Calculated properties

Q: What does PBE+D3(BJ)+SOC give for stannous oxide (SnO) (space group Pmn21, orthorhombic) (biaxially strained by +1% in the (010) plane, cell otherwise fixed) (remark: doubtful: it relaxed to a cell whose proportions differ from the given one's by over 8%)?
A: The strain energy is 0.914 meV/atom and the average of the two in-plane principal stresses (tension taken as positive) is 0.809 GPa.

Task: estimate the PET-OMat-S (machine-learned potential) result for GeSi3O8 (space group Cmmm, orthorhombic) (-2.25% uniaxial deformation along [010], cell otherwise fixed).
Answer: strain energy 7.441 meV/atom and applied uniaxial stress (σ > 0 for tension) -12.92 GPa

Task: estimate the RPBE result for NaLiS2 (space group P63/mmc, hexagonal) (biaxially strained by +3% in the (0001) plane, cell otherwise fixed).
Answer: strain energy 7.269 meV/atom and average of the two in-plane principal stresses (tension taken as positive) 1.877 GPa

Q: What does r2SCAN meta-GGA give for HgZnSeTe (space group R3m, rhombohedral) (biaxially strained by -3% in the (10-10) plane, cell otherwise fixed)?
A: The strain energy is 20.77 meV/atom and the average of the two in-plane principal stresses (tension taken as positive) is -3.980 GPa.

Task: estimate the MACE-MPA-0 (machine-learned potential) result for BST50 (BaSrTi2O6) (space group Fm-3m, cubic) (biaxially strained by +1.5% in the (111) plane, cell otherwise fixed).
Answer: strain energy 7.296 meV/atom and average of the two in-plane principal stresses (tension taken as positive) 5.927 GPa

Task: estimate the MACE-MPA-0 (machine-learned potential) result for TiRuIr2O8 (space group Pmmm, orthorhombic) (-1% (001) biaxial strain).
Answer: strain energy 3.382 meV/atom and average of the two in-plane principal stresses (tension taken as positive) -5.002 GPa

Q: What does PET-MAD-S 1.6+D3(BJ) (machine-learned potential) give for Mo2S3Se (space group P3m1, trigonal) (+1.2% axial strain in the [1-100] direction)?
A: The strain energy is 1.610 meV/atom and the applied uniaxial stress (σ > 0 for tension) is 2.312 GPa.

Q: What does DFT (PBEsol) give for bismuth tantalate (BiTaO4) (space group I41/amd, tetragonal) (-3% axial strain in the [001] direction)?
A: The strain energy is 9.065 meV/atom and the applied uniaxial stress (σ > 0 for tension) is -6.221 GPa.

Q: What does PBE+D3(BJ) give for AlB3N2P2 (space group P3m1, trigonal) (+2.4% (0001) biaxial strain) (remark: doubtful)?
A: The strain energy is 20.45 meV/atom.

Q: What does DFT (PBEsol) give for Ba3RhNbO7 (space group I4mm, tetragonal) (+1.2% (100) biaxial strain)?
A: The strain energy is 2.754 meV/atom and the average of the two in-plane principal stresses (tension taken as positive) is 2.721 GPa.

Task: estimate the DFT-LDA result for Bi6Te5Se (space group P3m1) (-2% biaxial strain in the (0001) plane) (remark: doubtful: it includes the strain energy of another functional's geometry).
Answer: strain energy 3.147 meV/atom

Q: What does MACE-MPA-0 (machine-learned potential) give for LaIr3 (space group R-3m, rhombohedral) (+2% axial strain in the [1-100] direction) (remark: doubtful: the cells may differ in a second way, such as a distortion that only some of them made, so their differences needn't come from the stated change)?
A: The strain energy is -0.544 meV/atom and the applied uniaxial stress (σ > 0 for tension) is 2.182 GPa.